Relaxed structures from a DFT study of an In dangling bond (backed by two P and one O) near the interface of HfO2 on In-terminated InP(001)

They can include metastable forms and reference structures, such as a clean host or a free molecule. Learned potentials proposed many of the starting structures, and made any amorphous part.

A periodic cell (H3Hf80In96O182P80, net moment 1 μB), relaxed in HSE06:
441
Lattice="11.8136 11.8136 0 -11.8136 11.8136 0 -0.8021 0.7051 27.9106" pbc="T T T"
H 9.49 10.53 0.107
O 1.353 1.634 0.212
In -2.668 5.602 0.183
In -6.476 9.328 0.24
In -2.732 17.501 0.178
In -0.034 8.813 0.274
In 5.266 9.344 0.254
O 1.435 13.276 0.262
In -0.079 20.657 0.266
In -0.179 15.093 0.557
In 8.699 11.98 0.652
In -3.132 12.397 0.667
In -0.277 3.117 0.762
In -9.054 11.982 1.141
In 2.786 11.937 1.207
P 7.211 16.309 1.538
P -4.65 16.362 1.523
P -1.705 7.485 1.637
P 4.041 7.578 1.613
P -4.613 10.56 1.607
P 1.422 16.695 1.638
P 4.102 19.416 1.617
P 1.345 4.821 1.664
P -1.745 19.344 1.651
P 6.925 10.541 1.814
P -7.466 13.753 1.849
P 4.386 13.715 1.884
P 1.101 10.338 2.031
P 1.096 22.197 1.997
P 10.026 13.495 2.149
P -1.601 13.674 2.125
In 5.658 6.095 3.005
In 5.704 17.897 2.991
In -3.204 9.002 3.119
In 8.502 9.01 3.13
In 2.664 3.34 3.243
In -0.216 6.067 3.224
In -6.056 12.044 3.215
In 2.707 15.161 3.213
In -0.204 17.928 3.181
In -3.307 15.105 3.343
In 2.732 20.763 3.322
In 2.701 8.897 3.369
In 5.638 12.03 3.389
In 8.47 15.025 3.383
In -0.245 11.978 3.454
In 11.524 11.956 3.471
P -4.705 7.549 4.587
P 7.067 7.525 4.627
P 1.279 1.71 4.713
P -1.76 4.666 4.738
P 4.226 4.723 4.681
P 9.973 10.422 4.734
P -1.808 10.462 4.726
P -7.595 10.555 4.661
P 1.302 13.551 4.707
P -1.732 16.53 4.726
P 4.248 16.548 4.672
P 1.172 7.511 4.811
P 4.114 10.514 4.772
P -4.676 13.504 4.768
P 1.202 19.363 4.767
P 7.093 13.487 4.856
In -6.151 9.027 6.133
In -0.282 3.133 6.177
In -3.257 6.127 6.182
In 2.715 6.084 6.234
In -0.296 9.042 6.225
In 5.636 9.01 6.175
In -9.093 12.015 6.178
In -3.216 11.982 6.218
In 2.667 12.027 6.239
In 8.594 11.956 6.24
In -6.2 15.001 6.177
In -0.273 14.97 6.162
In 5.591 15.016 6.218
In -3.258 17.946 6.193
In 2.725 17.921 6.203
In -0.294 20.846 6.211
P 1.197 16.454 7.635
P 1.2 22.356 7.642
P 1.186 4.617 7.653
P -1.78 7.572 7.675
P 4.151 7.585 7.705
P -4.688 10.481 7.652
P 1.164 10.547 7.686
P 7.113 10.467 7.675
P 10.087 13.44 7.675
P -7.661 13.52 7.655
P -1.721 13.458 7.661
P 4.131 13.528 7.684
P -4.72 16.445 7.679
P 7.089 16.463 7.689
P -1.771 19.385 7.679
P 4.17 19.419 7.671
In 2.646 3.163 9.132
In -0.293 6.094 9.132
In -6.178 11.996 9.055
In 5.63 11.999 9.064
In -3.23 14.932 9.108
In 8.579 14.931 9.106
In 2.631 14.997 9.142
In -0.284 17.91 9.132
In 2.642 20.865 9.139
In -3.227 9.024 9.178
In 2.631 9.052 9.156
In -0.299 11.984 9.212
In -6.208 17.903 9.183
In 5.6 17.923 9.18
In -3.221 20.832 9.185
In -0.269 23.782 9.19
P -7.664 10.564 10.54
P 4.143 10.567 10.546
P -1.765 4.595 10.573
P -4.699 7.548 10.649
P 1.134 7.585 10.64
P -4.709 13.424 10.562
P 7.104 13.426 10.565
P -10.633 13.525 10.624
P 1.168 13.539 10.632
P -1.758 16.411 10.572
P -4.696 19.352 10.649
P 1.149 19.399 10.635
P 4.043 4.668 10.652
P -1.718 10.427 10.694
P 4.041 16.495 10.652
P -1.697 22.236 10.683
In -6.262 14.903 11.939
In 5.548 14.907 11.936
In -6.214 9.082 12.005
In 5.604 9.083 11.998
In -3.26 11.907 12.045
In 8.572 11.907 12.031
In -9.121 12.041 12.008
In 2.684 12.049 12.007
In -0.241 3.248 12.108
In -3.229 6.007 12.099
In -0.248 15.068 12.123
In -3.219 17.822 12.099
In 2.526 6.132 12.195
In 2.526 17.946 12.205
In -0.324 8.911 12.297
In -0.312 20.721 12.294
P -1.81 13.498 13.421
P 10.018 13.492 13.416
P -4.813 16.33 13.423
P 6.996 16.327 13.427
P -7.699 7.709 13.521
P 4.112 7.716 13.511
P -10.49 10.541 13.5
P 1.313 10.548 13.496
P 7.069 10.478 13.544
P -4.761 10.48 13.56
P -7.644 13.471 13.561
P 4.171 13.471 13.561
P -1.824 7.328 13.735
P -1.808 19.136 13.735
P 0.959 4.784 13.751
P 0.964 16.594 13.769
In -0.463 11.859 14.689
In 2.841 15.245 14.733
In -8.973 15.259 14.714
In -0.45 23.669 14.694
In -3.503 14.705 14.833
In 8.319 14.696 14.822
In -6.197 17.944 14.76
In 5.608 17.929 14.776
In -3.413 8.874 14.994
In 2.984 9.399 15.049
In -6.041 12.105 15.02
In 5.789 12.103 15.004
In -3.402 20.685 14.983
In -8.831 9.389 15.06
O -1.638 10.183 15.168
O -1.623 21.988 15.166
O 3.99 5.082 15.583
O 3.978 16.89 15.611
In -0.815 6.004 15.773
In -0.815 17.807 15.785
O -2.34 4.301 15.878
O -4.757 7.143 15.9
O -4.624 13.318 15.919
O 7.198 13.315 15.915
O -2.341 16.12 15.89
O -4.744 18.978 15.873
O -7.347 10.655 15.995
O 4.481 10.655 15.981
H 2.174 8.944 16.494
H 2.187 20.721 16.506
O -0.421 7.938 16.732
O -0.416 19.736 16.745
O -0.24 11.839 16.752
O -9.307 14.9 16.765
O 2.499 14.874 16.787
O -0.216 23.635 16.755
Hf -1.121 9.864 17.048
Hf -1.11 21.668 17.046
O 0.932 5.646 17.119
O -3.225 9.054 17.146
O -3.214 20.856 17.142
O 0.916 17.444 17.152
Hf 3.103 5.109 17.404
Hf 3.065 16.898 17.42
O -6.782 12.971 17.625
O 5.045 12.971 17.634
O -4.84 15.436 17.706
O 6.97 15.43 17.717
Hf -2.914 4.086 17.774
O 2.973 7.112 17.837
O -5.025 11.243 17.786
O 6.799 11.241 17.786
Hf -2.909 15.895 17.787
O -1.567 5.747 17.906
Hf -4.658 7.404 17.875
Hf -7.004 10.863 17.936
Hf 4.819 10.865 17.921
O -2.739 13.854 17.909
O 9.092 13.861 17.905
O -1.579 17.558 17.936
O 2.968 18.893 17.878
Hf -4.644 19.226 17.852
O -0.029 2.791 17.97
O -0.086 14.64 17.972
Hf -4.746 13.336 18.139
Hf 7.081 13.334 18.143
Hf 0.958 7.555 18.215
O -6.039 8.813 18.241
O 5.792 8.814 18.243
Hf -8.455 13.835 18.224
Hf 3.377 13.832 18.25
Hf 0.949 19.351 18.242
O 0.588 9.553 18.313
O -2.079 11.118 18.333
O 9.736 11.117 18.309
O -7.447 15.675 18.339
O 0.592 21.349 18.327
Hf -0.914 1.07 18.382
O -8.904 11.783 18.422
O 2.909 11.789 18.4
Hf -0.925 12.896 18.377
O 4.36 15.687 18.357
O -6.356 18.139 18.369
O -6.347 6.335 18.467
Hf 0.06 4.535 18.779
Hf 0.028 16.359 18.829
O -3.982 5.596 18.926
O -3.99 17.422 18.919
Hf -3.739 10.185 19.024
Hf 8.088 10.188 19.028
O 2.026 4.846 19.188
O 2.001 16.628 19.22
Hf -7.594 7.685 19.43
Hf 4.225 7.68 19.396
O -3.33 7.975 19.383
Hf -5.854 16.379 19.426
O -3.333 19.796 19.391
O -7.848 9.779 19.539
O 3.969 9.795 19.52
Hf 5.958 16.363 19.466
O -1.897 4.144 19.584
O -11.391 11.876 19.618
O 0.408 11.895 19.61
O -1.931 15.954 19.622
Hf -9.967 10.433 19.678
Hf 1.848 10.455 19.66
O -5.535 14.401 19.847
O -0.229 6.867 19.866
O 2.121 8.202 19.931
O -4.125 12.266 19.891
O 7.704 12.276 19.89
O 6.273 14.39 19.852
O -0.239 18.653 19.884
Hf -2.31 6.32 19.979
Hf -2.332 18.137 20.005
O 2.117 19.997 19.958
O -8.76 14.283 20.141
O 3.055 14.269 20.17
O -1.423 1.482 20.517
O 4.121 5.634 20.493
O -1.452 13.31 20.532
O -5.042 9.795 20.629
O 6.784 9.826 20.632
O -2.356 10.118 20.612
O 4.099 17.327 20.591
O -2.335 21.966 20.611
O -6.829 12.101 20.69
O 4.992 12.121 20.708
O 0.301 4.061 20.766
O 0.263 15.864 20.826
Hf 2.302 4.306 21.147
Hf -0.91 11.458 21.233
Hf 2.277 16.099 21.173
O 0.515 9.895 21.33
Hf -0.864 23.28 21.268
O -7 7.957 21.385
O 4.831 8.013 21.353
Hf -6.861 10.212 21.437
Hf 4.951 10.22 21.418
Hf -5.082 13.207 21.396
Hf 6.759 13.218 21.41
O 0.534 21.701 21.357
Hf -1.578 3.288 21.454
O -8.998 11.081 21.503
O 2.8 11.109 21.477
Hf -1.614 15.105 21.5
O -5.349 16.823 21.47
O 6.469 16.804 21.508
O -2.516 5.224 21.709
Hf 0.961 7.796 21.692
Hf -8.46 13.065 21.747
O -2.547 17.025 21.735
Hf 0.989 19.604 21.743
Hf 3.39 13.078 21.785
O 8.237 14.567 22.037
Hf -3.628 9.873 22.131
Hf 8.198 9.912 22.131
O -3.611 14.549 22.079
O 1.791 5.987 22.34
O -9.838 14.498 22.312
O 1.959 14.482 22.335
Hf -6.826 17.972 22.303
O 1.826 17.781 22.377
Hf 4.965 17.907 22.367
O -3.639 7.96 22.523
O -6.844 13.912 22.521
O 5.016 13.934 22.549
O -3.613 19.81 22.513
O -5.112 11.386 22.605
O 6.72 11.414 22.62
O 0.374 12.238 22.598
O -11.368 12.261 22.626
O -0.474 7.75 22.942
O -2.157 11.179 22.856
O 9.677 11.198 22.855
O 2.279 8.766 22.953
O -7.934 16.372 23.039
O -0.453 19.53 22.975
O 2.293 20.571 22.995
Hf -3.938 4.62 23.149
O -0.6 3.366 23.208
Hf 1.589 10.672 23.236
Hf -4.015 16.428 23.159
Hf -10.191 10.681 23.285
O 3.889 16.308 23.253
O -7.205 10.173 23.422
O 4.599 10.211 23.404
O -0.713 15.173 23.354
O 2.668 12.54 23.738
O -9.05 12.589 23.764
O -5.327 17.913 23.832
Hf 0.751 2.075 23.901
O -5.31 6.036 23.876
Hf 0.718 13.81 23.871
O 4.005 6.827 24.089
O 4.013 18.603 24.154
O -2.732 5.949 24.32
O -3.789 9.825 24.271
O 8.027 9.859 24.277
O -5.356 15.139 24.285
O -2.789 17.754 24.307
O -0.061 21.838 24.327
Hf 2.201 5.692 24.378
O -0.082 10.045 24.351
Hf -7.302 14.834 24.359
O 6.637 15.048 24.363
Hf 2.161 17.478 24.447
Hf -3.782 7.735 24.503
Hf 4.721 14.804 24.456
Hf -3.789 19.579 24.489
O -2.802 3.452 24.563
Hf -5.571 10.855 24.606
Hf 6.228 10.885 24.612
O 2.188 3.605 24.664
O -2.969 15.246 24.679
O 1.797 15.454 24.714
O -0.991 0.907 24.762
O 0.165 5.909 24.797
O -5.833 8.461 24.787
O 5.964 8.511 24.754
Hf -8.091 8.791 24.793
Hf 3.704 8.825 24.761
Hf -1.973 10.798 24.842
O -1.021 12.733 24.821
Hf -1.941 22.615 24.829
Hf -0.128 8.053 24.906
O 5.172 12.703 24.927
O 0.113 17.731 24.862
Hf -0.128 19.859 24.949
O -6.526 12.75 24.973
O -9.347 10.383 25.13
O 2.423 10.377 25.103
Hf -1.389 4.689 25.213
O 1.943 7.61 25.241
Hf -1.467 16.497 25.174
O -3.903 11.997 25.26
O 7.949 12.047 25.272
O 1.941 19.416 25.284
O -2.03 8.575 25.399
O -2.036 20.392 25.399
Hf -4.19 13.929 25.542
Hf 7.925 13.966 25.646
Hf -6.329 6.53 25.723
Hf 3.356 12.101 25.746
Hf -6.352 18.392 25.674
O -0.062 3.223 25.824
Hf -8.391 12.104 25.777
O 1.308 13.11 25.838
O -10.379 13.031 25.909
O -6.923 16.482 25.93
O 5.065 16.396 26.034
O -6.98 10.438 26.096
O 4.795 10.449 26.096
O 3.643 14.227 26.309
O -0.344 15.187 26.344
O -4.48 6.883 26.41
O -8.119 14.213 26.359
O -4.523 18.746 26.383
Hf -0.587 1.191 26.645
O -7.654 7.758 26.644
O 4.131 7.776 26.61
Hf 1.839 3.284 26.653
O 2.199 5.242 26.677
Hf -0.704 13.019 26.718
Hf 1.784 15.078 26.678
O 2.284 17.037 26.662
O -1.148 22.889 26.779
O -1.333 11.087 26.881
O -2.618 13.634 26.981
O 9.473 13.891 26.989
O 0.248 8.219 27.061
O -2.126 16.992 27.122
O 0.24 20.034 27.099
O -2 5.059 27.152
O 6.756 14.055 27.295
O -5.167 14.236 27.284
In 2.041 7.182 27.483
In 2.041 18.981 27.517
O 3.104 11.625 27.715
O -8.622 11.636 27.76
In -6.779 15.431 27.796
In 5.163 15.283 27.857

A periodic cell (H3Hf80In96O182P80, charge -1), relaxed in HSE06:
441
Lattice="11.8136 11.8136 0 -11.8136 11.8136 0 -0.8021 0.7051 27.9106" pbc="T T T"
O 1.403 13.354 0.148
O 1.316 1.629 0.223
In -2.658 5.613 0.186
In -6.498 9.217 0.187
In -0.024 8.844 0.26
In 5.308 9.36 0.307
In -0.2 20.636 0.262
In -2.826 17.41 0.415
In 8.661 12.015 0.627
In -3.141 12.413 0.65
In -0.274 3.123 0.775
In -0.739 15.655 0.822
In -9.084 11.924 1.121
In 2.73 11.993 1.126
P 7.182 16.323 1.52
P -1.7 7.502 1.636
P 3.997 7.627 1.635
P -4.649 10.542 1.567
P -4.919 16.389 1.614
P 4.035 19.378 1.609
P 1.339 4.823 1.694
P -1.896 19.491 1.725
P 1.32 16.777 1.76
P 6.891 10.628 1.874
P -7.523 13.701 1.852
P 4.304 13.765 1.899
P 1.066 10.4 2.02
P 1.04 22.176 1.984
P 10.011 13.495 2.141
P -1.675 13.67 2.165
In 5.652 17.888 2.984
In 5.504 6.117 3.082
In -3.239 9.013 3.096
In -0.226 6.081 3.234
In 8.453 9.125 3.211
In -6.088 12.018 3.2
In 2.62 15.192 3.227
In -0.319 18.082 3.22
In 2.645 3.314 3.255
In -3.43 15.107 3.31
In 2.678 20.75 3.313
In 2.655 8.964 3.362
In 5.555 12.098 3.405
In 8.441 15.027 3.361
In 11.5 11.949 3.47
In -0.313 11.995 3.459
P -4.741 7.55 4.573
P 6.997 7.564 4.642
P 1.239 1.708 4.729
P -1.791 4.674 4.731
P -7.636 10.541 4.658
P -1.854 10.453 4.736
P 1.232 13.572 4.725
P -1.827 16.554 4.698
P 4.2 16.561 4.687
P 4.131 4.718 4.754
P 1.144 7.548 4.814
P 9.941 10.494 4.813
P 4.066 10.553 4.797
P -4.751 13.496 4.785
P 1.15 19.424 4.827
P 7.052 13.528 4.866
In -6.185 9.027 6.126
In -0.354 15.012 6.136
In -0.318 3.144 6.179
In -3.29 6.136 6.173
In 5.587 9.038 6.189
In -0.338 9.052 6.233
In -9.122 12.015 6.178
In -3.264 11.991 6.209
In 2.61 12.061 6.249
In -6.251 14.999 6.199
In 5.553 15.05 6.228
In 2.677 17.944 6.205
In -3.323 17.968 6.183
In 2.644 6.108 6.267
In 8.546 12.016 6.275
In -0.335 20.896 6.264
P 1.144 16.468 7.628
P 1.13 4.628 7.676
P -1.816 7.574 7.681
P 4.106 7.605 7.722
P -4.725 10.482 7.654
P 7.071 10.496 7.688
P 1.123 10.562 7.697
P -7.706 13.518 7.676
P -1.768 13.473 7.655
P 10.055 13.479 7.708
P 4.094 13.552 7.691
P -4.767 16.459 7.688
P 7.06 16.487 7.703
P -1.824 19.399 7.684
P 4.137 19.43 7.68
P 1.176 22.39 7.682
In 2.607 3.175 9.139
In -6.208 12 9.059
In 5.589 12.022 9.073
In -3.27 14.946 9.105
In 2.587 15.019 9.135
In 8.545 14.963 9.129
In -0.325 17.929 9.126
In -0.335 6.107 9.15
In 5.565 6.106 9.19
In -3.259 9.032 9.179
In 2.593 9.073 9.168
In -0.339 12.006 9.209
In 5.57 17.944 9.19
In -3.261 20.851 9.187
In 2.618 20.881 9.151
In -0.3 23.814 9.213
P 1.153 1.732 10.648
P -1.794 4.611 10.599
P 1.107 7.594 10.649
P -7.687 10.575 10.553
P 4.114 10.581 10.556
P -4.738 13.432 10.565
P 7.071 13.444 10.574
P 1.139 13.551 10.629
P -1.79 16.421 10.57
P 1.117 19.412 10.634
P 4.01 4.676 10.659
P -4.725 7.562 10.661
P -1.745 10.435 10.692
P 4.009 16.507 10.653
P -4.729 19.367 10.653
P -1.731 22.253 10.688
In -6.289 14.911 11.944
In 5.518 14.924 11.945
In -6.233 9.1 12.016
In 5.579 9.098 12.008
In -3.284 11.914 12.044
In 8.54 11.923 12.04
In -9.143 12.055 12.018
In 2.659 12.066 12.01
In -0.269 3.264 12.13
In -3.25 6.029 12.113
In -0.276 15.081 12.117
In -3.244 17.838 12.098
In 2.502 6.144 12.207
In 2.501 17.966 12.204
In -0.345 8.925 12.303
In -0.337 20.74 12.294
P -1.82 13.496 13.41
P 9.992 13.502 13.423
P -4.835 16.342 13.417
P 6.977 16.341 13.427
P -7.723 7.724 13.521
P 4.094 7.721 13.519
P -10.512 10.553 13.503
P 1.304 10.553 13.496
P -4.776 10.492 13.567
P 7.044 10.492 13.554
P -7.659 13.475 13.572
P 4.148 13.481 13.567
P -1.828 7.336 13.738
P -1.826 19.153 13.726
P 0.949 4.787 13.768
P 0.946 16.603 13.758
In -0.471 11.864 14.69
In -8.983 15.26 14.736
In 2.825 15.266 14.735
In -0.473 23.681 14.7
In -3.515 14.709 14.809
In 8.298 14.715 14.83
In -6.209 17.953 14.771
In 5.603 17.957 14.769
In -3.415 8.887 14.99
In -6.057 12.11 15.043
In 5.766 12.117 15.027
In -3.412 20.703 14.989
In -8.847 9.402 15.067
In 2.975 9.409 15.06
O -1.632 10.179 15.16
O -1.634 21.998 15.168
O 3.983 5.083 15.589
O 3.983 16.899 15.583
In -0.806 6.004 15.784
O -2.337 16.117 15.843
In -0.796 17.824 15.769
O -2.339 4.307 15.87
O -4.754 7.176 15.867
O -4.618 13.319 15.899
O 7.195 13.318 15.909
O -4.751 18.992 15.866
O -7.351 10.647 16.005
O 4.481 10.652 15.993
H 2.169 8.95 16.502
H 2.15 20.744 16.498
O -0.395 7.929 16.725
O -0.204 11.815 16.742
O -0.398 19.748 16.724
O -9.301 14.892 16.782
O 2.522 14.899 16.781
O -0.219 23.638 16.755
Hf -1.099 9.855 17.041
O 0.948 5.639 17.128
O -3.207 9.037 17.134
O 0.96 17.458 17.118
O -3.205 20.855 17.139
Hf -1.105 21.67 17.05
Hf 3.107 5.11 17.422
Hf 3.129 16.926 17.424
O -6.765 12.97 17.603
O 5.054 12.968 17.621
O -4.824 15.431 17.687
O 6.994 15.432 17.7
Hf -2.891 15.892 17.744
Hf -2.892 4.079 17.775
O 2.989 7.111 17.845
O -5.01 11.24 17.767
O 6.812 11.243 17.791
O -1.553 5.74 17.897
Hf -4.632 7.407 17.854
Hf -6.99 10.865 17.948
Hf 4.833 10.86 17.939
O -2.715 13.851 17.879
O 9.097 13.851 17.904
O -0.036 14.607 17.946
O -1.546 17.545 17.869
O 2.992 18.928 17.85
Hf -4.626 19.23 17.852
O -0.048 2.802 17.97
Hf -4.725 13.334 18.127
Hf 0.971 7.543 18.229
Hf 7.087 13.337 18.151
Hf -8.429 13.835 18.238
Hf 3.385 13.834 18.237
Hf 0.972 19.357 18.225
O -5.997 8.813 18.259
O 5.82 8.819 18.257
O 0.602 9.537 18.322
O -2.073 11.115 18.295
O 9.75 11.109 18.327
O -7.431 15.681 18.342
O 4.392 15.672 18.343
O 0.598 21.352 18.325
Hf -0.907 1.07 18.395
O -6.345 6.32 18.366
O -8.89 11.79 18.424
O 2.93 11.783 18.412
Hf -0.904 12.879 18.372
O -6.335 18.142 18.375
Hf 0.067 4.538 18.799
Hf 0.076 16.345 18.772
O -3.97 5.605 18.913
O -3.96 17.417 18.886
Hf -3.726 10.185 19.021
Hf 8.092 10.187 19.049
O 2.036 4.845 19.204
O 2.043 16.651 19.194
Hf -7.571 7.668 19.418
Hf 4.242 7.666 19.42
O -3.315 7.978 19.379
Hf -5.829 16.381 19.423
Hf 5.977 16.383 19.447
O -3.31 19.788 19.387
O -7.839 9.776 19.525
O 3.983 9.779 19.528
O -1.893 4.151 19.593
O -11.38 11.877 19.619
O 0.439 11.877 19.603
O -1.885 15.95 19.554
Hf -9.954 10.428 19.681
Hf 1.87 10.436 19.672
O -5.533 14.398 19.823
O 6.293 14.407 19.848
O -0.221 18.641 19.843
O -0.223 6.845 19.863
O 2.136 8.182 19.943
O -4.116 12.27 19.87
O 7.707 12.279 19.893
O 2.13 19.994 19.949
Hf -2.304 6.322 19.993
Hf -2.295 18.121 19.971
O 3.077 14.277 20.149
O -8.745 14.283 20.152
O -1.421 1.478 20.523
O 4.136 5.637 20.502
O -1.43 13.277 20.483
O 4.167 17.427 20.504
O -5.015 9.811 20.626
O 6.793 9.819 20.647
O -2.328 10.145 20.593
O -2.344 21.957 20.629
O -6.827 12.1 20.666
O 5.007 12.112 20.702
O 0.307 4.052 20.779
O 0.303 15.864 20.759
Hf 2.316 4.296 21.168
Hf 2.297 16.113 21.158
O 0.547 9.883 21.338
Hf -0.856 11.455 21.253
O 0.55 21.701 21.345
Hf -0.86 23.268 21.268
O -6.979 8.008 21.372
O 4.847 8.003 21.372
Hf -6.844 10.21 21.438
Hf 4.966 10.212 21.44
Hf -5.08 13.211 21.382
Hf 6.756 13.223 21.415
Hf -1.6 15.075 21.423
Hf -1.577 3.287 21.468
O -8.982 11.067 21.507
O 2.837 11.082 21.493
O -5.328 16.824 21.453
O 6.499 16.832 21.481
O -2.508 5.223 21.715
Hf 1 7.792 21.724
O -2.515 17.01 21.676
Hf 1.001 19.593 21.738
Hf -8.452 13.059 21.758
Hf 3.393 13.074 21.769
O -3.593 14.54 22.009
O 8.233 14.567 22.048
Hf -3.594 9.899 22.124
Hf 8.195 9.899 22.163
O -9.841 14.485 22.317
O 1.994 14.496 22.317
O 1.886 17.796 22.34
Hf -6.802 17.952 22.326
Hf 5.016 17.956 22.335
O 1.806 5.971 22.364
O -3.575 7.985 22.506
O -6.831 13.902 22.515
O 5.006 13.933 22.547
O -3.643 19.804 22.55
O -5.106 11.393 22.597
O 6.735 11.426 22.625
O -11.37 12.25 22.623
O 0.433 12.231 22.617
O -2.119 11.182 22.846
O 9.692 11.169 22.866
O -0.472 19.557 22.931
O -0.443 7.737 22.96
O 2.314 8.751 22.967
O -7.921 16.345 23.033
O 2.25 20.544 23.046
Hf -3.975 16.419 23.141
O 3.96 16.373 23.115
O -0.609 3.356 23.226
Hf -3.948 4.627 23.158
O -0.617 15.113 23.171
Hf -10.184 10.678 23.287
Hf 1.636 10.667 23.27
O -7.205 10.166 23.419
O 4.672 10.158 23.433
O 2.731 12.539 23.732
O -5.276 6.091 23.849
O -9.075 12.576 23.767
Hf 0.753 2.056 23.916
Hf 0.791 13.822 23.917
O -5.305 17.857 23.852
O 4.028 6.79 24.112
O 4.06 18.658 24.146
O -2.735 17.733 24.225
O -2.712 5.948 24.31
O 8.017 9.845 24.32
O -3.744 9.854 24.262
O -5.314 15.118 24.275
O -0.04 21.827 24.341
Hf 2.23 5.669 24.4
O -0.036 10.02 24.364
Hf -7.259 14.818 24.388
Hf 4.609 14.833 24.435
O 6.561 15.121 24.369
Hf 2.287 17.479 24.448
Hf -3.739 7.759 24.486
Hf -3.744 19.525 24.525
O -2.837 3.459 24.572
Hf -5.553 10.865 24.599
Hf 6.253 10.934 24.639
O -2.895 15.216 24.569
O 0.288 17.726 24.643
O 2.193 3.587 24.683
O 2.245 15.389 24.674
O -0.961 0.884 24.759
O 0.181 5.891 24.823
O 5.992 8.408 24.817
O -5.762 8.507 24.777
Hf -8.078 8.816 24.843
Hf 3.769 8.781 24.793
Hf -1.914 10.802 24.842
O -0.979 12.657 24.785
Hf -1.93 22.586 24.835
Hf -0.1 8.032 24.928
O 5.194 12.734 24.943
Hf -1.276 16.433 24.924
Hf -0.073 19.84 24.913
O -6.577 12.752 24.951
O 2.5 10.348 25.112
O -9.35 10.387 25.141
Hf -1.392 4.68 25.211
O 7.952 12.088 25.231
O 1.972 7.59 25.264
O -3.913 12.032 25.264
O -1.999 8.565 25.413
O 1.998 19.411 25.401
O -1.991 20.379 25.353
Hf -4.103 13.973 25.538
Hf 7.841 14 25.624
Hf -6.284 6.576 25.718
O -0.034 14.892 25.682
Hf -6.289 18.354 25.728
O -0.073 3.213 25.83
Hf -8.4 12.103 25.792
Hf 3.381 12.083 25.79
O -10.386 13.025 25.938
O 1.444 12.957 25.871
O -6.924 16.435 25.909
O 4.947 16.469 25.991
O 4.868 10.434 26.141
O -6.972 10.457 26.079
O -4.43 6.873 26.393
O -8.124 14.2 26.404
O 3.7 14.203 26.432
O -4.454 18.621 26.452
Hf -0.633 1.202 26.647
O 4.157 7.728 26.65
Hf 1.827 3.266 26.672
O 2.204 5.223 26.716
O -7.514 7.848 26.668
Hf -0.683 13.085 26.676
Hf 1.799 15.05 26.654
O 2.179 17.019 26.698
O -1.485 16.824 26.758
O -1.203 22.897 26.797
O -1.318 11.121 26.88
O -2.577 13.7 26.975
O 9.422 13.892 26.956
O 0.27 8.226 27.081
O 0.138 20.029 27.09
O -1.995 5.06 27.163
O 6.726 14.113 27.309
O -5.149 14.274 27.27
In 2.073 7.185 27.488
In 1.821 18.889 27.621
O -8.626 11.577 27.767
O 3.135 11.606 27.764
In 5.095 15.308 27.824
In -6.803 15.414 27.806
H 8.527 11.249 27.905
